When Sn4SrSe3S2 in Immm is calculated with LDA, the calculated band gap is 0.3 eV.